Computed values

LAK on r²SCAN geometries run on amorphous In-Zn oxide (In:Zn = 5:1), In atom (bonded to 5 O at 2.07 to 2.27 Å) (the higher in coupling of 2 such), defect-free, quenched sample 2 (remark: such values missed their lab check, which had only other elements; a learned potential made the glass) finished: quadrupole coupling C_Q of ¹¹⁵In = 274 MHz
dielectric-dependent r²SCAN hybrid on r²SCAN geometries run on BP [F-43m], Frank partial of interstitial type, Burgers vector 1/3⟨111⟩, line along ⟨110⟩, fault plane (111), lowest core structure found, dipole array with cores 16 Å apart (remark: the same calculation in HSE06 missed its lab check; the cell has little or no gap, so it may not be converged) finished: highest filled level above the bulk valence band (over both cores, with a bulk gap of 2.0 eV) = 1.12 eV, lowest empty level above the bulk valence band (over both cores, with a bulk gap of 2.0 eV) = 1.49 eV
PBEsol at r²SCAN's lattice run on α-Al₂O₃, defect pair of a C dopant on an Al site and a N dopant on an O site, charge -2, C1 symmetry, local vibrational mode: the only one, mainly a stretch of C-N (remark: its lab check passed, but had no case like this) finished: harmonic wavenumber = 1691 cm-1
PBEsol (partly with r²SCAN force constants) + T-matrix and Boltzmann transport run on diamond (C), N interstitial, 1E20 defects/cc, defect charge -1, free-carrier scattering off (remark: the same calculation in r2SCAN missed its lab check on dopants that give free carriers; from a small supercell, whose images affect the defect strongly) finished: reduction of the lattice thermal conductivity at 300 K = 62 %, added thermal resistivity at 300 K = 0.69 m K/kW